Computed values

## I41/amd Sn(101) on Cmcm TaB(010), fit 4
r2SCAN+rVV10 results
work of separation: 3.57 J/m2
minimum distance across the interface d_min: 2.78 Å
work function difference (Sn minus TaB): 0.0734 eV

## Ba₂SnO₄ (001) covered by BaMg₂Bi₂ (0001)
r2SCAN+rVV10 results
work of separation: 0.991 J/m2
minimum distance across the interface d_min: 1.96 Å
interface dipole barrier: 2.54 eV

## ScNi₂ (110) covered by Na (110)
r2SCAN+rVV10 results
work of separation: 1.46 J/m2
minimum distance across the interface d_min: 2.81 Å
work function difference (Na minus ScNi₂): -1.29 eV

## InSe (0001) [P6₃/mmc] covered by PtS (101)
r2SCAN+rVV10 results
work of separation: 0.308 J/m2
minimum distance across the interface d_min: 3.35 Å
interface dipole barrier: 0.158 eV

## Zr₅Si₃ (101̄0) covered by ScB₂ (101̄1)
r2SCAN+rVV10 results
work of separation: 3.60 J/m2
minimum distance across the interface d_min: 2.24 Å
work function difference (ScB₂ minus Zr₅Si₃): 0.221 eV

## Ru (101̄0) covered by HfH₂ (101)
r2SCAN+rVV10 results
work of separation: 4.18 J/m2
minimum distance across the interface d_min: 1.74 Å
work function difference (HfH₂ minus Ru): -0.995 eV

## F-43m ZnSe(110) on P63/m Si3N4(10-10)
r2SCAN+rVV10 results
work of separation: 1.12 J/m2
minimum distance across the interface d_min: 1.99 Å
interface dipole barrier: -0.520 eV

## F-43m TbNiSb(100) on Pm-3m SrTiO3(100), fit 2
r2SCAN+rVV10 results
work of separation: 1.72 J/m2
minimum distance across the interface d_min: 1.82 Å
interface dipole barrier: -0.142 eV

## Pnnm PtO2(010) on C2/m Ga2O3(100)
r2SCAN+rVV10 results
work of separation: 1.43 J/m2
minimum distance across the interface d_min: 1.89 Å
interface dipole barrier: 1.85 eV

## Ca₃BiN (110) covered by RuGe (110)
r2SCAN+rVV10 results
work of separation: 1.51 J/m2
minimum distance across the interface d_min: 2.08 Å
interface dipole barrier: 3.42 eV

## NaI (100) covered by Rh (111)
r2SCAN+rVV10 results
remark: this method failed a lab check: work of separation
work of separation: 0.754 J/m2

## FeSe₂ (010) covered by TeO₂ (101)
r2SCAN+rVV10 results
work of separation: 0.393 J/m2
minimum distance across the interface d_min: 2.83 Å
interface dipole barrier: -0.223 eV

## R-3m Sb2Te2Se(0001) on P42/nmc ZrO2(101)
r2SCAN+rVV10 results
work of separation: 0.323 J/m2
minimum distance across the interface d_min: 3.24 Å
interface dipole barrier: -0.0701 eV

## TiB₂ (101̄2) covered by Mo₃Ge (100)
r2SCAN+rVV10 results
work of separation: 4.30 J/m2
minimum distance across the interface d_min: 2.17 Å
work function difference (Mo₃Ge minus TiB₂): 0.599 eV

## LiO (0001) covered by Ba₂CaWO₆ (101)
r2SCAN+rVV10 results
work of separation: 1.70 J/m2
minimum distance across the interface d_min: 1.80 Å
interface dipole barrier: 0.531 eV

## cubic ZnS (110) covered by RbI (100)
r2SCAN+rVV10 results
work of separation: 0.252 J/m2
minimum distance across the interface d_min: 2.78 Å
interface dipole barrier: -0.896 eV

## Ag₂GeS₃ (100) covered by HfS₂ (0001)
r2SCAN+rVV10 results
work of separation: 0.256 J/m2
minimum distance across the interface d_min: 3.27 Å
interface dipole barrier: -0.188 eV

## GaP (110) covered by Ba₃P₂O₈ (0001)
r2SCAN+rVV10 results
work of separation: 0.224 J/m2
minimum distance across the interface d_min: 3.47 Å
interface dipole barrier: -0.334 eV

## cubic BN (110) covered by Cd₂GeAs₄ (001)
r2SCAN+rVV10 results
work of separation: 0.428 J/m2
minimum distance across the interface d_min: 2.32 Å
interface dipole barrier: -1.09 eV

## P63mc InN(10-10) on F-43m AlP(100)
r2SCAN+rVV10 results
work of separation: 2.18 J/m2
minimum distance across the interface d_min: 1.83 Å
interface dipole barrier: -0.753 eV

## YZn (110) covered by BaNbO₃ (110)
r2SCAN+rVV10 results
work of separation: 1.73 J/m2
minimum distance across the interface d_min: 2.11 Å
work function difference (BaNbO₃ minus YZn): -0.729 eV

## NaYS₂ (101̄4) covered by ScRh₃ (100)
r2SCAN+rVV10 results
remark: this method failed a lab check: work of separation
work of separation: 2.16 J/m2

## LaOS (110) covered by LiO (101̄0)
r2SCAN+rVV10 results
work of separation: 1.02 J/m2
minimum distance across the interface d_min: 1.88 Å
interface dipole barrier: -2.11 eV

## Cmcm CaSO4(100) on P42/mnm SnO2(110)
r2SCAN+rVV10 results
work of separation: 0.564 J/m2
minimum distance across the interface d_min: 2.26 Å
interface dipole barrier: -0.682 eV